Simulation summary

formula  symmetry  system  theory  result
monoclinic CoNi3Ge4  P2_1/m, no. 11  (001)-oriented surface, non-spin-polarized  RPBE  surface energy 1.16 J/m²
orthorhombic Sc4NiGe8  Pmm2, no. 25  -  r2SCAN  shear modulus 57 GPa; Young's modulus 142 GPa
ZrVW  Imma  (010) surface  r2SCAN  surface energy 2.56 J/m²
Sr5CdNb36O96  C2  -  r2SCAN  formation energy -2.93 eV per atom